Task: estimate the r2SCAN+rVV10 result for the (11-20) HfZrCS surface (R3m) (8.4 Å thick layer).
Answer: D(E) averaged from about 0.2 eV below to about 0.2 eV above EF 0.379 states/eV per atom

Task: estimate the r2SCAN result for a neutral Au-on-Pt antisite in PtAu4 (I4/m) (30-atom cell).
Answer: average outward displacement of the defect's nearest neighbors 0.019 Å and largest displacement of a host atom 0.031 Å

Q: What does HSE06 give for the (010) Cd2SeTe surface (Cm) (4.5 Å thick layer)?
A: The mean nearest-neighbour distance is 2.628 Å, the z_max − z_min of the slab's atomic positions is 3.249 Å and the shortest nearest-neighbor distance is 2.577 Å.

Q: What does r2SCAN give for a Pt-on-Rh substitution in TaRhCu4 (F-43m) (1 in every 4 substituted)?
A: The lattice parameter a is 6.715 Å, the average distance from the impurity site to the 16 nearest atoms is 2.824 Å and the ΔV/V (per-atom volumes) is 0.379 %.